{"formula": "Ga2Sc6O(111) surface", "sg": "#225", "case": "Sc3Ga termination above Sc3Ga", "xc": "r2SCAN", "WF [eV]": 3.57}